DFT results

Formula & System & Functional & Remark & Mean Bader charge (added F bonded to 2 Sr and 2 Ti, with at least one of those over 0.6 Å above it) [e] & Mean F-Sr bond length (added F bonded to 2 Sr and 2 Ti, with at least one of those over 0.6 Å above it) [Å] & Mean F-Ti bond length (added F bonded to 2 Sr and 2 Ti, with at least one of those over 0.6 Å above it) [Å] \\
\hline
tetragonal SrTiO$_3$(001) with a TiO$_2$ top layer, originally bare, after O-to-F substitution of 5.0 O per nm² at 2 F per replaced O & in-plane supercell area: 1.21 nm2 & r²SCAN+rVV10 & a rebuilt layer, which a real surface needn't reach; the slab may be too thin & -0.81 & 2.628 & 2.136 \\